Relaxed structures from a DFT study of La on In's site in InAl3P4 (P-43m)

They can include metastable forms and reference structures, such as a clean host or a free molecule. Learned potentials proposed many of the starting structures, and made any amorphous part.

A periodic cell (Al18In5LaP24), relaxed in r2SCAN with forces of up to 0.25 eV/Å left:
48
Lattice="-5.5794 -5.5794 5.5794 -5.5794 5.5794 5.5794 -5.5794 0 -11.1589" pbc="T T T"
P -7.009 1.422 -7.063
P -9.72 -1.47 -7.015
La -11.164 -5.529 -5.568
Al -8.314 -2.739 -5.561
In -5.552 0.001 -5.61
Al -8.333 2.739 -5.592
P -6.986 -1.411 -4.118
P -9.703 1.45 -4.126
P -9.533 -3.961 -3.956
Al -5.57 -2.783 -2.785
Al -13.914 -0.026 -2.814
Al -8.362 0.009 -2.793
Al -2.832 0.008 -2.847
Al -11.142 -2.739 -2.747
Al -11.163 2.735 -2.747
P -4.105 -1.46 -1.465
P -7.034 1.467 -1.468
P -9.691 4.109 -1.465
P -7.007 -4.104 -1.422
P -9.697 -1.407 -1.425
P -12.623 1.42 -1.415
In -5.575 0.002 -0.051
Al -8.367 -2.769 -0.003
In -11.159 0.001 0.041
Al -8.368 2.782 -0.002
P -9.726 -4.103 1.417
P -7.037 -1.405 1.417
P -4.114 1.422 1.41
P -12.631 -1.459 1.456
P -9.704 1.465 1.462
P -7.042 4.113 1.453
Al -5.593 -2.741 2.738
Al -5.575 2.739 2.742
Al -11.168 -2.783 2.777
Al -13.901 0.01 2.84
Al -8.372 0.01 2.786
Al -2.825 -0.026 2.809
P -7.196 -3.967 3.951
P -4.004 3.968 3.995
P -9.743 -1.419 4.108
P -7.032 1.449 4.122
Al -8.416 -2.743 5.555
In -11.175 -0.002 5.597
In -5.575 0.003 5.575
Al -8.407 2.737 5.584
P -7.013 -1.464 7.007
P -9.727 1.42 7.056
P -7.166 3.958 7.167

A periodic cell (Al18In5LaP24, charge +2), relaxed in r2SCAN:
48
Lattice="-5.5794 -5.5794 5.5794 -5.5794 5.5794 5.5794 -5.5794 0 -11.1589" pbc="T T T"
P -9.718 -1.53 -6.998
P -7.094 1.42 -7.031
La -11.169 -4.939 -5.559
Al -8.246 -2.774 -5.595
In -5.588 -0.017 -5.628
Al -8.431 2.8 -5.592
P -12.556 4.152 -4.169
P -7 -1.45 -4.098
P -9.715 1.436 -4.137
P -9.388 -3.933 -3.771
Al -2.889 -0.109 -2.924
Al -13.949 -0.082 -2.779
Al -8.378 0.005 -2.818
Al -11.164 2.779 -2.823
Al -5.596 2.757 -2.811
Al -11.209 -2.756 -2.673
P -4.109 -1.489 -1.452
P -12.597 1.403 -1.479
P -7.043 1.431 -1.467
P -6.989 -4.117 -1.407
P -9.686 -1.436 -1.447
P -9.713 4.071 -1.441
Al -8.366 -2.795 -0.006
In -11.163 -0.008 0.037
In -5.566 -0.007 -0.044
Al -8.365 2.745 -0.003
P -9.748 -4.121 1.389
P -12.625 -1.491 1.443
P -7.046 -1.444 1.444
P -7.022 4.076 1.435
P -9.691 1.433 1.46
P -4.138 1.406 1.475
Al -5.519 -2.764 2.673
Al -2.792 -0.085 2.776
Al -8.355 0.005 2.808
Al -11.136 2.762 2.798
Al -5.571 2.787 2.821
Al -13.844 -0.117 2.914
P -7.336 -3.938 3.775
P -9.736 -1.45 4.084
P -7.019 1.436 4.129
P -4.191 4.169 4.17
Al -8.489 -2.77 5.584
In -11.149 -0.022 5.61
In -5.579 -0.015 5.576
Al -8.311 2.792 5.581
P -7.016 -1.532 6.993
P -9.647 1.415 7.018

A periodic cell (Al18In5LaP24, charge -2), relaxed in r2SCAN with forces of up to 0.23 eV/Å left:
48
Lattice="-5.5794 -5.5794 5.5794 -5.5794 5.5794 5.5794 -5.5794 0 -11.1589" pbc="T T T"
P -7.01 1.429 -7.059
Al -8.353 -2.769 -5.576
In -5.547 0.001 -5.598
Al -8.341 2.741 -5.601
La -11.171 5.533 -5.532
P -7.003 -1.417 -4.136
P -9.699 1.466 -4.121
P -9.543 -3.984 -3.965
Al -2.839 0.002 -2.854
Al -11.154 -2.765 -2.783
Al -5.574 -2.748 -2.792
Al -13.916 0.015 -2.817
Al -8.356 0.001 -2.793
Al -11.172 2.724 -2.748
P -4.101 -1.457 -1.462
P -7.031 1.482 -1.473
P -9.7 4.115 -1.473
P -7.003 -4.089 -1.426
P -9.701 -1.415 -1.444
P -12.623 1.417 -1.409
In -5.586 -0.003 -0.052
Al -8.36 -2.731 -0.005
In -11.144 -0.01 0.041
Al -8.37 2.812 -0.007
P -9.719 -4.084 1.415
P -7.022 -1.415 1.436
P -4.119 1.426 1.412
P -12.632 -1.454 1.454
P -9.702 1.478 1.459
P -7.043 4.12 1.453
Al -5.572 2.74 2.745
Al -5.579 -2.777 2.777
Al -11.158 -2.748 2.776
Al -13.89 0.002 2.847
Al -8.374 0 2.778
Al -2.828 0.019 2.811
P -7.173 -4.006 3.972
P -4.148 -1.456 4.149
P -9.717 -1.429 4.117
P -7.042 1.465 4.118
Al -8.376 -2.777 5.567
In -11.177 -0.014 5.578
In -5.576 0.038 5.572
Al -8.41 2.727 5.591
P -7.005 -1.451 6.998
P -9.736 1.417 7.052
P -7.217 3.939 7.213
P -9.552 -1.602 9.536

A periodic cell (Al18In5LaP24, charge -1, atomic moments summing to 0.2 μB), relaxed in r2SCAN with forces of up to 0.26 eV/Å left:
48
Lattice="-5.5794 -5.5794 5.5794 -5.5794 5.5794 5.5794 -5.5794 0 -11.1589" pbc="T T T"
La -5.597 0.008 -11.134
P -7.011 1.427 -7.06
P -9.721 -1.462 -7.014
Al -8.334 -2.758 -5.568
In -5.551 0.002 -5.606
Al -8.338 2.74 -5.595
P -6.997 -1.415 -4.128
P -9.7 1.455 -4.124
P -9.537 -3.975 -3.959
P -12.77 3.945 -3.966
Al -2.838 0.004 -2.852
Al -11.149 -2.754 -2.766
Al -5.573 -2.766 -2.79
Al -13.918 -0.004 -2.812
Al -8.359 0.005 -2.792
Al -11.165 2.728 -2.747
P -4.104 -1.459 -1.463
P -7.032 1.474 -1.47
P -9.693 4.112 -1.469
P -7.004 -4.096 -1.424
P -9.699 -1.413 -1.435
P -12.622 1.419 -1.413
Al -8.363 -2.751 -0.004
In -11.151 -0.004 0.04
In -5.578 0.002 -0.049
Al -8.369 2.796 -0.005
P -9.724 -4.093 1.415
P -7.028 -1.41 1.425
P -4.114 1.426 1.412
P -12.629 -1.458 1.455
P -9.702 1.472 1.461
P -7.043 4.116 1.453
Al -5.574 2.74 2.745
Al -11.162 -2.767 2.778
Al -5.585 -2.758 2.758
Al -13.893 0.005 2.843
Al -8.371 0.005 2.781
Al -2.824 -0.001 2.809
P -7.191 -3.982 3.954
P -3.989 3.974 3.978
P -9.729 -1.422 4.112
P -7.037 1.455 4.12
Al -8.396 -2.759 5.559
In -11.175 -0.006 5.59
In -5.576 0.017 5.574
Al -8.406 2.732 5.587
P -7.012 -1.458 7.004
P -9.731 1.42 7.054

A periodic cell (Al18In5LaP24, charge +1, atomic moments summing to 0.6 μB), relaxed in r2SCAN with forces of up to 0.21 eV/Å left:
48
Lattice="-5.5794 -5.5794 5.5794 -5.5794 5.5794 5.5794 -5.5794 0 -11.1589" pbc="T T T"
P -7.066 1.429 -7.053
P -9.723 -1.521 -7.009
La -11.176 -5.119 -5.552
Al -8.264 -2.754 -5.577
In -5.582 -0.003 -5.633
Al -8.395 2.773 -5.583
P -6.981 -1.431 -4.107
P -9.705 1.425 -4.129
P -12.626 4.073 -4.107
P -9.408 -3.929 -3.815
Al -2.881 -0.074 -2.906
Al -13.931 -0.059 -2.792
Al -8.366 -0.006 -2.801
Al -11.155 2.756 -2.797
Al -5.59 2.768 -2.814
Al -11.169 -2.743 -2.691
P -4.113 -1.479 -1.456
P -12.606 1.417 -1.453
P -7.04 1.448 -1.475
P -9.704 4.084 -1.45
P -6.987 -4.126 -1.403
P -9.69 -1.42 -1.42
In -5.572 0.007 -0.051
Al -8.365 -2.796 -0.004
In -11.159 0.006 0.042
Al -8.367 2.756 -0.004
P -9.747 -4.126 1.391
P -12.619 -1.479 1.445
P -7.04 -1.421 1.414
P -4.129 1.42 1.448
P -7.031 4.086 1.44
P -9.694 1.449 1.466
Al -5.564 -2.754 2.686
Al -2.813 -0.062 2.79
Al -8.366 -0.006 2.79
Al -11.143 2.77 2.803
Al -5.58 2.766 2.795
Al -13.85 -0.079 2.897
P -7.314 -3.94 3.818
P -9.751 -1.433 4.094
P -7.028 1.424 4.12
P -4.129 4.098 4.117
Al -8.47 -2.754 5.564
In -11.152 -0.008 5.618
In -5.578 -0.014 5.576
Al -8.348 2.764 5.572
P -7.014 -1.519 7.002
P -9.672 1.425 7.04

A periodic cell (Al18In5LaP24, charge +1, atomic moments summing to 0.6 μB), relaxed in r2SCAN with forces of up to 0.24 eV/Å left:
48
Lattice="-5.5794 -5.5794 5.5794 -5.5794 5.5794 5.5794 -5.5794 0 -11.1589" pbc="T T T"
P -7.044 1.424 -7.069
Al -8.295 -2.663 -5.622
In -5.554 0.04 -5.587
Al -8.399 2.75 -5.621
La -10.963 -5.524 -5.27
P -7.009 -1.38 -4.11
P -9.749 1.461 -4.136
P -9.395 -3.742 -3.793
Al -5.591 -2.768 -2.792
Al -8.396 0.041 -2.791
Al -2.818 -0.001 -2.791
Al -11.228 2.735 -2.772
Al -5.625 2.79 -2.795
Al -11.228 -2.661 -2.696
P -4.155 -1.451 -1.461
P -7.069 1.471 -1.453
P -9.757 4.129 -1.492
P -7.012 -4.083 -1.403
P -9.709 -1.389 -1.407
P -12.673 1.415 -1.43
Al -8.389 -2.766 0.027
In -5.622 -0.014 -0.021
Al -8.42 2.79 -0.018
In -11.199 0.019 0.051
P -12.682 -1.457 1.439
P -4.171 1.437 1.42
P -7.101 4.114 1.437
P -9.72 -4.099 1.465
P -1.651 -1.612 1.538
P -7.062 -1.438 1.463
P -9.737 1.468 1.459
Al -5.656 2.743 2.734
Al -5.63 -2.795 2.786
Al -8.414 -0.006 2.783
Al -2.88 -0.005 2.788
Al -13.875 -0.007 2.892
P -4.12 4.008 4.006
P -7.083 -4.119 4.109
P -9.749 -1.457 4.105
P -4.183 -1.452 4.139
P -7.088 1.439 4.109
Al -8.469 2.728 5.547
Al -8.419 -2.794 5.556
In -11.185 -0.047 5.601
In -5.629 0.02 5.571
P -7.067 -1.451 7.01
P -9.774 1.427 7.039
Al -8.415 -0.014 8.336

A periodic cell (Al18In5LaP24, charge +1, atomic moments summing to 0.6 μB), relaxed in r2SCAN with forces of up to 0.25 eV/Å left:
48
Lattice="-5.5794 -5.5794 5.5794 -5.5794 5.5794 5.5794 -5.5794 0 -11.1589" pbc="T T T"
P -7.023 1.423 -7.087
Al -8.255 -2.675 -5.641
In -5.531 0.032 -5.618
Al -8.38 2.756 -5.634
La -11.023 -5.464 -5.271
P -9.711 1.447 -4.151
P -6.973 -1.388 -4.129
P -9.345 -3.757 -3.804
Al -8.362 0.028 -2.809
Al -2.803 -0.015 -2.821
Al -11.186 2.728 -2.793
Al -5.587 2.78 -2.811
Al -11.194 -2.67 -2.71
P -4.127 -1.457 -1.474
P -12.634 1.406 -1.451
P -7.036 1.463 -1.474
P -9.721 4.115 -1.505
P -6.986 -4.096 -1.424
P -9.678 -1.398 -1.424
Al -8.357 -2.776 0.008
In -11.168 0.01 0.036
In -5.588 -0.009 -0.035
Al -8.386 2.777 -0.032
P -9.698 -4.111 1.435
P -12.64 -1.475 1.424
P -7.031 -1.439 1.439
P -4.14 1.435 1.42
P -9.706 1.46 1.445
P -7.071 4.102 1.426
Al -5.621 2.75 2.741
Al -5.602 -2.801 2.756
Al -8.382 -0.013 2.767
Al -2.855 -0.023 2.782
Al -11.141 2.802 2.773
Al -13.842 -0.033 2.869
P -4.119 4.04 4.037
P -7.086 -4.107 4.06
P -9.725 -1.454 4.092
P -4.162 -1.472 4.129
P -7.058 1.429 4.098
Al -8.404 -2.798 5.537
Al -8.438 2.716 5.532
In -11.162 -0.049 5.59
In -5.601 0.009 5.562
P -7.04 -1.469 6.994
P -9.739 1.413 7.026
P -7.203 3.95 7.108
Al -8.388 -0.033 8.335

A periodic cell (Al36In11LaP48), relaxed in r2SCAN:
96
Lattice="5.5794 11.1589 5.5794 5.5794 5.5794 -11.1589 -5.5794 11.1589 -5.5794" pbc="T T T"
La 0.006 16.728 -16.724
P 1.452 15.276 -12.618
In 0.001 11.163 -11.16
Al 2.787 13.938 -11.159
In -0.004 16.734 -11.161
Al 2.788 19.522 -11.152
P 4.126 9.687 -9.708
P 1.463 12.603 -9.701
P -1.453 15.269 -9.706
P 4.129 15.265 -9.709
P 1.457 18.181 -9.7
P 4.124 20.858 -9.706
Al 2.789 11.14 -8.371
Al 0.002 13.931 -8.374
Al 5.579 13.933 -8.367
Al 2.792 16.717 -8.376
Al -0.003 19.514 -8.371
Al 5.575 19.519 -8.375
Al 2.782 22.298 -8.365
Al 5.594 8.403 -8.325
Al 5.564 25.06 -8.328
P 4.118 7.028 -7.046
P 1.455 9.689 -7.033
P 7.03 9.733 -6.993
P -1.467 12.608 -7.042
P 4.113 12.605 -7.042
P 1.459 15.261 -7.047
P 7.035 15.273 -7.034
P 4.118 18.184 -7.048
P 1.446 20.849 -7.032
P 7.007 20.88 -7.044
P 4.103 23.743 -7.012
In -0.003 5.584 -5.577
Al 2.784 8.351 -5.577
In -0.001 11.155 -5.584
In 5.548 11.158 -5.556
Al 2.787 13.935 -5.581
Al 8.323 13.897 -5.566
Al -2.746 13.983 -5.565
In 0.024 16.74 -5.61
In 5.578 16.736 -5.583
Al 2.796 19.52 -5.588
Al 8.331 19.555 -5.596
Al 2.784 25.093 -5.572
P 1.476 18.165 -4.154
P 4.16 20.845 -4.155
P 1.457 7.023 -4.116
P -1.458 9.697 -4.128
P 4.111 9.681 -4.121
P 1.459 12.602 -4.122
P 7.002 12.583 -4.103
P -1.413 15.313 -4.129
P 4.126 15.27 -4.133
P 7.047 18.182 -4.124
P -3.98 12.756 -3.981
P 9.557 15.132 -3.984
Al 2.788 5.56 -2.791
Al -0.001 8.358 -2.792
Al 2.782 11.137 -2.787
Al -2.752 11.162 -2.752
Al 0.007 13.942 -2.79
Al 5.569 13.94 -2.782
Al -2.786 16.726 -2.787
Al 2.793 16.719 -2.796
Al 0.012 19.479 -2.833
Al 5.586 19.514 -2.795
Al 2.831 22.289 -2.834
Al 8.324 16.708 -2.745
P 1.593 20.717 -1.597
P 1.452 4.107 -1.454
P -1.464 7.029 -1.464
P 4.117 7.025 -1.466
P 1.451 9.685 -1.45
P 4.11 12.604 -1.46
P 1.455 15.278 -1.454
P -1.462 18.197 -1.461
P 4.146 18.166 -1.476
P -1.434 12.616 -1.433
P 7.001 15.264 -1.418
In -0.003 5.574 -0.004
Al 2.792 8.354 0
In -0.001 11.144 -0.002
In 5.576 11.156 -0.001
Al 2.784 13.939 -0.002
In -0.001 16.739 -0.001
Al 2.829 19.483 -0.014
P 1.433 12.607 1.434
P 4.115 15.301 1.429
P 1.458 7.022 1.458
P 4.125 9.694 1.455
P 7.034 12.603 1.466
P 1.458 18.198 1.459
Al 2.754 11.156 2.754
Al 5.563 13.975 2.753
Al 2.784 16.728 2.785
P 3.989 12.739 3.989

A periodic cell (Al36In11LaP48, charge +1, atomic moments summing to 0.5 μB), relaxed in r2SCAN:
96
Lattice="5.5794 11.1589 5.5794 5.5794 5.5794 -11.1589 -5.5794 11.1589 -5.5794" pbc="T T T"
P 1.452 15.267 -12.598
P 4.163 18.21 -12.573
In -0.022 11.189 -11.154
La 5.592 5.976 -11.118
Al 2.792 13.931 -11.148
In 0.005 16.74 -11.15
Al 2.797 19.53 -11.136
P 4.135 9.676 -9.714
P 1.464 12.6 -9.692
P -1.448 15.271 -9.706
P 4.123 15.266 -9.699
P 1.462 18.191 -9.695
P 4.122 20.88 -9.7
Al 0 8.373 -8.373
Al 2.789 11.135 -8.361
Al 0.009 13.942 -8.37
Al 5.575 13.934 -8.365
Al 2.794 16.727 -8.37
Al 0.001 19.524 -8.369
Al 5.564 19.529 -8.38
Al 2.779 22.319 -8.364
Al 5.573 25.101 -8.368
Al 5.573 8.433 -8.271
P 6.996 20.903 -7.051
P 4.117 7.021 -7.04
P 1.454 9.692 -7.028
P 7.051 9.749 -6.986
P -1.455 12.605 -7.04
P 4.112 12.606 -7.042
P 1.46 15.274 -7.038
P 7.022 15.275 -7.033
P 4.116 18.199 -7.043
P 1.448 20.863 -7.032
P 4.109 23.782 -7.037
Al 2.784 2.793 -5.578
In 0.002 5.611 -5.597
Al 2.789 8.36 -5.573
In 0.01 11.161 -5.574
Al 2.791 13.945 -5.579
Al 8.36 13.943 -5.575
Al -2.695 14.009 -5.586
In 5.571 16.745 -5.588
In 0.034 16.765 -5.6
Al 2.792 19.535 -5.585
Al 8.287 19.58 -5.583
In 5.556 11.184 -5.546
P 1.467 7.022 -4.114
P -1.441 9.69 -4.128
P 4.119 9.692 -4.121
P 1.465 12.612 -4.119
P 7.029 12.622 -4.112
P -1.407 15.326 -4.11
P 4.125 15.286 -4.131
P 9.681 15.255 -4.109
P 1.465 18.205 -4.125
P 7.037 18.188 -4.123
P 4.13 20.867 -4.133
P -3.829 12.843 -3.828
Al -2.797 5.593 -2.795
Al 2.798 5.556 -2.791
Al 0.01 8.355 -2.789
Al 2.789 11.147 -2.787
Al 0.022 13.949 -2.781
Al 5.57 13.955 -2.788
Al 2.794 16.741 -2.799
Al 8.354 16.707 -2.786
Al -2.781 16.753 -2.783
Al 0.004 19.529 -2.793
Al 2.791 22.292 -2.792
Al -2.692 11.1 -2.691
P -1.457 7.032 -1.458
P 4.118 7.026 -1.467
P 1.46 9.688 -1.456
P 4.113 12.618 -1.462
P 1.458 15.3 -1.458
P -1.457 18.209 -1.455
P 4.12 18.205 -1.469
P 1.459 20.849 -1.464
P 1.448 4.097 -1.446
P 7.018 15.284 -1.444
In 0.001 5.582 0
Al 2.793 8.353 -0.005
In 0.001 11.123 0.002
In 5.572 11.166 -0.007
Al 2.78 13.952 -0.014
In -0.002 16.749 -0.002
Al 2.787 19.528 -0.007
P 4.125 9.694 1.44
P 1.418 12.624 1.416
P 4.108 15.323 1.42
P 1.458 7.03 1.458
P 7.039 12.607 1.459
P 1.454 18.204 1.453
Al 2.704 11.111 2.702
Al 5.58 13.999 2.708
P 3.877 12.796 3.875

A periodic cell (Al18In5LaP24, charge +1, atomic moments summing to 0.6 μB), relaxed in r2SCAN:
48
Lattice="-5.5794 -5.5794 5.5794 -5.5794 5.5794 5.5794 -5.5794 0 -11.1589" pbc="T T T"
P -7.049 1.416 -7.069
Al -8.265 -2.703 -5.628
In -5.554 0.018 -5.619
Al -8.393 2.761 -5.615
La -11.015 -5.321 -5.396
P -6.989 -1.412 -4.119
P -9.716 1.439 -4.144
P -9.354 -3.795 -3.776
Al -8.371 0.02 -2.806
Al -2.827 -0.028 -2.843
Al -11.182 2.748 -2.804
Al -5.59 2.777 -2.809
Al -11.208 -2.698 -2.7
P -4.12 -1.47 -1.47
P -12.625 1.407 -1.455
P -7.041 1.457 -1.475
P -9.722 4.098 -1.476
P -7.001 -4.106 -1.418
P -9.691 -1.41 -1.428
Al -8.366 -2.78 0.01
In -11.167 0.01 0.04
In -5.583 -0.008 -0.046
Al -8.378 2.768 -0.018
P -9.718 -4.12 1.424
P -12.637 -1.478 1.43
P -7.033 -1.433 1.431
P -4.138 1.426 1.425
P -7.059 4.099 1.433
P -9.701 1.455 1.458
Al -5.598 -2.791 2.739
Al -8.374 -0.012 2.782
Al -2.832 -0.044 2.767
Al -11.144 2.789 2.788
Al -5.607 2.752 2.755
Al -13.855 -0.061 2.881
P -7.14 -4.077 3.997
P -4.155 -1.483 4.13
P -9.733 -1.45 4.098
P -7.048 1.434 4.108
P -4.126 4.054 4.062
Al -8.42 -2.798 5.538
In -11.161 -0.033 5.598
In -5.594 -0.001 5.563
Al -8.393 2.748 5.555
P -7.037 -1.485 6.992
P -9.714 1.423 7.028
P -7.104 4.032 7.057
Al -8.381 -0.046 8.343

A periodic cell (Al18In5LaP24, charge +1, net moment 1 μB), relaxed in HSE06:
48
Lattice="-5.5794 -5.5794 5.5794 -5.5794 5.5794 5.5794 -5.5794 0 -11.1589" pbc="T T T"
P -7.069 1.421 -7.054
P -9.724 -1.507 -7.008
La -11.167 -5.122 -5.553
Al -8.27 -2.758 -5.59
In -5.583 -0.004 -5.628
Al -8.394 2.776 -5.591
P -6.991 -1.437 -4.111
P -9.708 1.435 -4.134
P -12.609 4.086 -4.125
P -9.415 -3.93 -3.825
Al -2.877 -0.071 -2.899
Al -13.938 -0.065 -2.786
Al -8.37 0 -2.806
Al -11.16 2.761 -2.799
Al -5.589 2.768 -2.809
Al -11.181 -2.75 -2.699
P -4.116 -1.48 -1.453
P -12.605 1.411 -1.458
P -7.04 1.446 -1.473
P -6.992 -4.122 -1.408
P -9.693 -1.426 -1.431
P -9.708 4.086 -1.449
Al -8.366 -2.793 -0.003
In -11.158 0.002 0.038
In -5.572 0.004 -0.045
Al -8.367 2.758 -0.004
P -9.743 -4.125 1.395
P -12.618 -1.482 1.443
P -7.037 -1.427 1.423
P -7.028 4.089 1.439
P -9.693 1.446 1.465
P -4.128 1.417 1.453
Al -5.557 -2.758 2.696
Al -2.807 -0.068 2.782
Al -8.362 -0.002 2.796
Al -11.143 2.771 2.798
Al -5.576 2.77 2.795
Al -13.853 -0.077 2.892
P -7.299 -3.95 3.834
P -9.742 -1.439 4.099
P -7.027 1.435 4.124
P -4.143 4.107 4.13
Al -8.461 -2.762 5.573
In -11.152 -0.009 5.612
In -5.58 -0.009 5.576
Al -8.35 2.767 5.579
P -7.017 -1.509 7.001
P -9.673 1.419 7.042

A periodic cell (Al18In5LaP24), relaxed in HSE06:
48
Lattice="-5.5794 -5.5794 5.5794 -5.5794 5.5794 5.5794 -5.5794 0 -11.1589" pbc="T T T"
P -7.012 1.423 -7.063
P -9.723 -1.466 -7.012
La -11.163 -5.534 -5.571
Al -8.319 -2.745 -5.562
In -5.554 0.001 -5.611
Al -8.337 2.744 -5.595
P -6.99 -1.415 -4.122
P -9.703 1.452 -4.128
P -9.551 -3.976 -3.973
P -12.729 3.973 -4.005
Al -5.571 -2.783 -2.786
Al -13.916 -0.026 -2.812
Al -8.364 0.009 -2.795
Al -2.829 0.011 -2.841
Al -11.143 -2.742 -2.75
Al -11.164 2.738 -2.75
P -4.104 -1.462 -1.463
P -7.034 1.466 -1.47
P -9.691 4.111 -1.466
P -7.01 -4.106 -1.424
P -9.701 -1.409 -1.425
P -12.62 1.419 -1.416
In -5.573 0.004 -0.053
Al -8.367 -2.769 -0.003
In -11.158 0.002 0.044
Al -8.368 2.783 -0.003
P -9.725 -4.105 1.417
P -7.032 -1.406 1.416
P -4.114 1.421 1.412
P -12.63 -1.461 1.455
P -9.701 1.466 1.464
P -7.044 4.113 1.456
Al -5.592 -2.743 2.742
Al -5.573 2.742 2.744
Al -11.166 -2.783 2.778
Al -13.904 0.012 2.833
Al -8.369 0.009 2.786
Al -2.823 -0.029 2.808
P -7.179 -3.98 3.968
P -4.017 3.984 4.006
P -9.741 -1.418 4.112
P -7.033 1.452 4.121
Al -8.413 -2.747 5.555
In -11.178 -0.002 5.599
In -5.578 0.007 5.576
Al -8.402 2.74 5.588
P -7.013 -1.464 7.006
P -9.726 1.421 7.056

A periodic cell (Al18In5LaP24, charge -1, net moment 1 μB), relaxed in HSE06:
48
Lattice="-5.5794 -5.5794 5.5794 -5.5794 5.5794 5.5794 -5.5794 0 -11.1589" pbc="T T T"
La -5.595 0.003 -11.136
P -7.01 1.427 -7.06
P -9.725 -1.453 -7.011
Al -8.344 -2.766 -5.573
In -5.553 0.001 -5.605
Al -8.34 2.741 -5.598
P -7.002 -1.421 -4.134
P -9.699 1.458 -4.122
P -9.553 -3.993 -3.976
P -12.757 3.964 -3.979
Al -11.151 -2.761 -2.774
Al -5.573 -2.764 -2.791
Al -13.921 0.001 -2.807
Al -8.359 0.004 -2.794
Al -2.836 0.008 -2.848
Al -11.168 2.731 -2.751
P -4.102 -1.46 -1.462
P -7.032 1.474 -1.472
P -9.696 4.113 -1.471
P -7.006 -4.094 -1.425
P -9.705 -1.415 -1.438
P -12.616 1.417 -1.41
In -5.578 0.001 -0.052
Al -8.363 -2.747 -0.004
In -11.148 -0.004 0.044
Al -8.368 2.798 -0.006
P -9.723 -4.093 1.413
P -7.021 -1.414 1.428
P -4.118 1.426 1.41
P -12.63 -1.459 1.455
P -9.699 1.474 1.463
P -7.043 4.115 1.457
Al -5.57 2.742 2.749
Al -11.16 -2.765 2.779
Al -5.581 -2.765 2.768
Al -13.896 0.008 2.84
Al -8.37 0.003 2.782
Al -2.823 0.002 2.806
P -7.174 -3.999 3.971
P -4 3.988 3.99
P -9.726 -1.425 4.119
P -7.04 1.46 4.117
Al -8.387 -2.765 5.563
In -11.179 -0.007 5.588
In -5.579 0.024 5.575
Al -8.403 2.734 5.592
P -7.012 -1.451 7.006
P -9.733 1.418 7.051

A periodic cell (Al18In5LaP24, charge +1, net moment 1 μB), relaxed in HSE06 with forces of up to 0.15 eV/Å left:
48
Lattice="-5.5794 -5.5794 5.5794 -5.5794 5.5794 5.5794 -5.5794 0 -11.1589" pbc="T T T"
P -7.035 1.411 -7.068
Al -8.273 -2.68 -5.64
In -5.543 0.022 -5.605
Al -8.381 2.747 -5.622
La -10.938 -5.439 -5.382
P -6.995 -1.404 -4.119
P -9.723 1.45 -4.144
P -9.366 -3.759 -3.778
Al -8.377 0.029 -2.804
Al -2.804 -0.011 -2.816
Al -11.198 2.745 -2.797
Al -5.594 2.784 -2.806
Al -11.226 -2.678 -2.7
P -4.122 -1.465 -1.476
P -7.042 1.46 -1.473
P -9.732 4.105 -1.482
P -7.007 -4.095 -1.425
P -9.693 -1.406 -1.425
P -12.639 1.408 -1.449
Al -8.371 -2.775 0.015
In -11.171 0.014 0.038
In -5.587 -0.014 -0.047
Al -8.383 2.777 -0.023
P -9.707 -4.114 1.443
P -12.645 -1.472 1.425
P -7.034 -1.434 1.434
P -4.141 1.426 1.41
P -7.066 4.107 1.43
P -9.705 1.461 1.452
Al -5.619 2.739 2.729
Al -5.608 -2.793 2.754
Al -8.382 -0.011 2.776
Al -2.835 -0.028 2.762
Al -11.145 2.796 2.779
Al -13.86 -0.05 2.879
P -4.097 4.012 4.01
P -7.084 -4.104 4.061
P -9.732 -1.451 4.099
P -4.159 -1.463 4.119
P -7.054 1.436 4.101
Al -8.406 -2.802 5.536
Al -8.406 2.747 5.549
In -11.166 -0.034 5.589
In -5.596 0.009 5.558
P -7.043 -1.466 6.986
P -9.73 1.432 7.023
P -7.125 4.024 7.063
Al -8.383 -0.03 8.324

A periodic cell (Al18In5LaP24, charge +2), relaxed in HSE06:
48
Lattice="-5.5794 -5.5794 5.5794 -5.5794 5.5794 5.5794 -5.5794 0 -11.1589" pbc="T T T"
P -9.72 -1.529 -6.997
P -7.098 1.42 -7.033
La -11.169 -4.915 -5.563
Al -8.246 -2.776 -5.6
In -5.596 -0.015 -5.625
Al -8.431 2.8 -5.59
P -12.551 4.16 -4.176
P -7.003 -1.456 -4.094
P -9.716 1.436 -4.138
P -9.38 -3.932 -3.765
Al -2.894 -0.112 -2.932
Al -13.948 -0.084 -2.781
Al -8.377 0.007 -2.819
Al -11.165 2.781 -2.826
Al -5.598 2.754 -2.809
Al -11.213 -2.759 -2.675
P -9.682 -1.442 -1.451
P -12.598 1.404 -1.485
P -7.041 1.427 -1.462
P -6.983 -4.118 -1.408
P -4.113 -1.486 -1.449
P -9.719 4.074 -1.437
Al -8.366 -2.801 -0.006
In -11.163 -0.008 0.03
In -5.566 -0.008 -0.035
Al -8.366 2.745 -0.004
P -9.753 -4.122 1.388
P -12.62 -1.491 1.441
P -7.052 -1.451 1.45
P -7.017 4.075 1.43
P -9.692 1.431 1.457
P -4.137 1.407 1.483
Al -5.515 -2.767 2.674
Al -2.792 -0.087 2.777
Al -8.357 0.007 2.809
Al -11.133 2.759 2.796
Al -5.571 2.79 2.823
Al -13.838 -0.12 2.92
P -7.345 -3.935 3.768
P -9.734 -1.455 4.083
P -7.018 1.436 4.128
P -4.194 4.176 4.177
Al -8.489 -2.773 5.59
In -11.143 -0.019 5.609
In -5.58 -0.015 5.577
Al -8.31 2.793 5.58
P -7.016 -1.534 6.993
P -9.642 1.416 7.02
